First-principles data

Formula  Symmetry  System  Method  Remark  Result  expt.
FeNi3S8  R-3  -  DFT (PBEsol)  -  D_calc 4.950 g/cm3; mean nearest-neighbour (NN) spacing 2.177 Å; lattice constant a 7.737 Å; c-axis lattice parameter 9.483 Å; ⟨d_NN⟩ (Ni site, 6-fold coordination) 2.313 Å  -
cubic Mo4TiZr  F-43m  P = 10 GPa  DFT (PBEsol)  -  atomic volume 16.4 Å³ per atom  -
tetragonal Cl4CsSc  P42/nmc  +2% equibiaxial strain in (001)  DFT (PBEsol)  -  atomic volume 38.6 Å³ per atom  -
Cu2PbSnS5  P3m1  at 2 GPa  DFT (LDA)  -  atomic volume 17.6 Å³ per atom  -
tetragonal O11Pb9Ti  P4  -0.75% equibiaxial strain in (001)  PBE+D3(BJ)  -  lattice constant a 9.011 Å; c-axis lattice parameter 4.793 Å; D_calc 8.913 g/cm3; mean nearest-neighbour (NN) spacing 2.204 Å; shortest bond length from Pb to its first coordination sphere 2.311 Å; distance from lead to the furthest atom in its first coordination sphere 2.423 Å  -
hawleyite (CdS)  -  -  GW (G0W0 from PBE)  -  computed minimum direct energy gap 1.874 eV  band gap = 2.42 eV (sphalerite, 298 K)
rocksalt CV  Fm-3m  -  AM05  -  bulk modulus 331 GPa  -
monoclinic C6HfSi5  Pm  -  DFT (r2SCAN)  -  computed minimum direct energy gap 1.814 eV  -
4H-ZnS  P63mc  -  PBEsol+D3(BJ)  doubtful: it includes the strain energy of another functional's geometry  formation energy from the elements -0.85 eV/atom  ZnS (zincblende, F-43m): formation enthalpy = -206 kJ/mol (298.15 K)
orthorhombic Ge2NbSi2Ti3  Pmmm  -  PET-OMat-S (machine-learned potential)  -  lowest optical-branch frequency at the BZ center (negative for an imaginary mode) -44.05 cm⁻¹  -
orthorhombic AgMo3NbTa  Cmm2  -  DFT (LDA)  -  formation energy from the elements 0.10 eV/atom  -
tetragonal Hf3O8Zr  P-42m  -  AM05  -  atomic volume 10.9 Å³ per atom  -
trigonal GeInS7Sb3  P3m1  -  optB86b-vdW  -  computed minimum direct energy gap 0.565 eV  -
orthorhombic O6Pb2SnTi  Pmm2  shear strain of +4.5% between the [100] and [001] directions  DFT (PBE)  -  conduction-band effective mass 0.86 mₑ  -
GeSi3O8  C2/m  +1% biaxial strain in the (010) plane  DFT (PBE)  -  harmonic mean of the directional hole effective masses 1.355 mₑ; energy difference ΔE with respect to the unstrained lattice 1.996 meV atom⁻¹; average in-plane stress (tensile positive) 3.839 GPa  -
CoSb6Te2  P-62m  at 1 GPa  r²SCAN+SOC  -  D(E_F) 0.605 states/eV per atom  -
rhombohedral BiLi2NbO6  R-3  -  PBE0@PBE  -  computed minimum direct energy gap 3.832 eV  -
orthorhombic Mo3Te8W  Pmm2  -1% equibiaxial strain in (010)  rVV10  -  lattice constant a 3.562 Å; b 14.31 Å; c-axis lattice parameter 6.172 Å; D_calc 7.877 g/cm3; mean nearest-neighbour (NN) spacing 2.759 Å; shortest bond length from Mo to its first coordination sphere 2.758 Å  -
RuCuBC  Amm2  -  PET-OMat-S (machine-learned potential)  -  lowest optical-branch frequency at the BZ center (negative for an imaginary mode) 138.7 cm⁻¹  -
monoclinic N5Nb2Ta2Ti  C2/m  +3% equibiaxial strain in (010)  DFT (PBE)  -  mean density of states in a window of roughly ±0.2 eV centred on E_F 0.365 states/eV per atom  -
monoclinic MoSi4W  C2/m  +2% [100] uniaxial strain, lateral dimensions fixed  PET-OMat-S (machine-learned potential)  -  energy difference ΔE with respect to the unstrained lattice 7.364 meV atom⁻¹; longitudinal stress in uniaxial tension (+) or compression (−) 8.437 GPa  -
trigonal Al2As3In  P3m1  -1% equibiaxial strain in (0001)  PBEsol0  -  computed band gap E_g 2.21 eV  -
B19 MoIr  Pmma  -  TPSS  doubtful: it includes the strain energy of another functional's geometry  formation energy from the elements -0.33 eV/atom  -
orthorhombic CdMgO4Zn2  Amm2  uniaxial [010] strain of +0.75%  r²SCAN+D3(BJ)  -  computed minimum direct energy gap 1.151 eV  -
tetragonal GaP2Sb  P-4m2  -  PET-OMat-S (machine-learned potential)  -  atomic volume 25.2 Å³ per atom  -
monoclinic HfN4Ti3  C2/m  +2.4% equibiaxial strain in (100)  SevenNet-0 (machine-learned potential)  -  energy difference ΔE with respect to the unstrained lattice 12.63 meV atom⁻¹; average in-plane stress (tensile positive) 8.473 GPa  -
monoclinic HfO6Pb2Sn  C2/m  -  SevenNet-0+D3(BJ) (machine-learned potential)  -  isotropic shear modulus μ (Hill approximation) 69.10 GPa; VRH-averaged elastic modulus E 181.3 GPa; polycrystalline Poisson's ratio ν (Hill average) 0.312; isotropic aggregate V_P 5.101 km s⁻¹; polycrystalline shear wave velocity 2.667 km s⁻¹; θ_D from elastic constants 370.3 K  -
CsCl-type BiIn  -  -  PET-OMat-S (machine-learned potential)  -  formation energy from the elements 0.09 eV/atom  -
rhombohedral Cd2SeTe3Zn2  R3m  -1.2% equibiaxial strain in (0001)  DFT (PBE)  -  lattice strain Δd/d_0 of the (0001) planes 0.795 %  -
monoclinic Cu2Na2O6Te  C2/m  uniaxial [001] strain of +1%  DFT (PBEsol)  -  computed band gap E_g 0.75 eV  -
NaCl-type ClCu  -  -  PBE+D3(BJ)  -  energy difference ΔE with respect to the wurtzite phase 119.3 meV atom⁻¹  -
Ga4TeSe3  P3m1  +2.25% shear strain between [1-100] and [0001]  DFT (LDA)  doubtful: the gap is so narrow that the bands may be inverted  harmonic mean of the directional hole effective masses 0.095 mₑ  -